Calculated properties

Task: estimate the result of a mean-field microkinetic model on rev-vdW-DF2 (worse than guessing on published processes) for thermal ALD of Mo on Mo(110) from Mo(acac)3, then H2O (doses: 10 Pa for 2 s then 100 Pa for 10 s, with 5 s purges, acac: acetylacetonate) (remark: this model missed its lab check; the precursor already loosens a ligand as it lands; the model has no sink for the precursor's carbon, so any that stays limits growth; saturation is unsure, as dense layers rebuild the surface; no growth of Mo, with solid MoC favoured; that may be false, as this functional puts deposition too far uphill).
Answer: net growth per cycle (GPC) of Mo at 300 °C 0.023 atoms/nm²

Task: estimate the transition-state theory on HSE06-D3(BJ)//r2SCAN+rVV10 with a CCSD(T) cluster correction result for the etch step (*O)3SiF + FNO(g) → (*O)2SiF2 + *ONO (FNO breaking the Si-O back bond) on non-crystalline SiO2 bearing 4.1 fluorine atoms per nm² (at the Si that starts bonded to F at 1.56, O at 1.61, O at 1.62 and O at 1.64 Å, whose 1.64 Å bond breaks, 1.45 nm² cell) (remark: r2SCAN+rVV10 missed its lab check on barriers; a lower path may exist; one patch of a glass that a learned potential made; one site of one small amorphous model; the surface is metastable, as it has a lower form).
Answer: log10(r/s⁻¹) for barrier crossing per vacant site from the gas at 1 Torr and 25 °C -7.7, log10(r/s⁻¹) for barrier crossing per vacant site from the gas at 1 Torr and 250 °C -3.9, log10(r/s⁻¹) for barrier crossing per vacant site from the gas at 1 Torr and 600 °C -1.6, log10 of the rate constant in s⁻¹ for reaction from the adsorbed state at 25 °C 0.0, log10 of the rate constant in s⁻¹ for reaction from the adsorbed state at 250 °C 5.2 and log10 of the rate constant in s⁻¹ for reaction from the adsorbed state at 600 °C 8.0